Simulation summary

GaIn$_{2}$Sb$_{3}$ in I$\bar{4}$m2 / PBEsol+D3(BJ) / calculated bandgap energy: 0.00 eV
Ga$_{2}$ZnLa in P4/mmm / r2SCAN / calculated bandgap energy: 0.00 eV